Computed values

| formula | symmetry | functional | remark | highest phonon wavenumber at q = 0 (without LO–TO splitting) [cm⁻¹] |
|---|---|---|---|---|
| rhombohedral ordered Mg0.4Zn0.6S0.2Te0.8 | #160 | PET-MAD-S 1.6 (machine-learned potential) | without LO-TO splitting | 316 |
| monoclinic AgAl4Cu | #12 | DFT-PBEsol | without LO-TO splitting | 322 |